Computed values

## TiMo2SiC2 in P63/mmc, hexagonal
DFT (r2SCAN) results
remark: doubtful
phonon-limited in-plane resistivity ρ_ab at 300 K: 95.61 μΩ·cm
phonon-limited resistivity along the c axis at 300 K: 149.1 μΩ·cm
electron-phonon mass enhancement parameter λ: 1.834
electron mean free path at 300 K: 1.214 nm

## BaLaCa2Pt in P4/mmm, tetragonal, cell parameters taken from BaSrCa2Pt
DFT (PBEsol) results
phonon-limited in-plane resistivity ρ_ab at 300 K: 51.10 μΩ·cm
phonon-limited resistivity along the c axis at 300 K: 43.18 μΩ·cm
electron-phonon mass enhancement parameter λ: 0.287
electron mean free path at 300 K: 6.273 nm